Mg3Zn3S2Se4 (space group Cm) was studied in DFT (PBEsol), where its electron band mass equals 0.16 m₀.
Pb3CdTe2S2 (space group Pmmm) was studied in GAM (remark: doubtful), where its electron band mass equals 0.33 m₀.